Computed values

| Formula | Space group | Case | Method | Volume [Å³ per atom] |
|---|---|---|---|---|
| Co4Pd3Pt | R-3m, #166 | - | r2SCAN | 13.2 |
| YRhTe | F-43m | - | PBE | 23.2 |
| Rb5Sb4 | C2/m, #12 | - | r²SCAN+rVV10 | 43.1 |
| La10Pb3I4 | P31m | - | r2SCAN | 33.1 |
| KCr3Se3S2 | P21/m, #11 | - | PBE | 20.9 |
| Mn2V3O8 | R-3, #148 | - | r²SCAN+U | 11.5 |
| CsAgBr3 | I4/mmm, #139 | - | r²SCAN+rVV10 | 31.1 |
| Na2La2(CN2)3(N3)2 | C2/m | - | r2SCAN | 14.9 |
| PrBi6Te | P4/nmm, #129 | - | r2SCAN | 33.6 |
| ThB4C2 | I4/mmm, #139 | - | r2SCAN | 8.7 |
| Cs2AgBr4 | Cmmm, #65 | NSP calculation | HSEsol | 36.5 |
| RhTaTe4 | C2/m, #12 | - | r²SCAN+rVV10 | 26.9 |